Simulation summary

Within DFT (LDA), Ca4Se3 (R-3m) is found to have a density of states within about 0.2 eV of the Fermi level of 0.186 states/eV per atom.